Calculated properties

formula, case, functional, substitution energy [eV]
Zr₃AlC₂ MAX phase, "Sn_{Zr} center (6-fold site), substituted fraction x = 1/18", PET-OMat-S (machine-learned potential), 5.8